At the DFT-r2SCAN level, the (100) Mn2CuGa surface (space group Fm-3m) shows a surface formation energy of 1.8 J/m^2.
At the DFT-r2SCAN level, the (010) MnFe2P3 surface (space group Pnma) shows a surface formation energy of 1.6 J/m^2.
According to DFT-r2SCAN, the (11-20) Sc3Pt2In3 surface (space group P-62m) has a surface formation energy of 1.4 J/m^2.
At the r2SCAN+rVV10 level, the (10-1) surface of HfSe2S (space group P21/m) shows a surface formation energy of 0.3 J/m^2.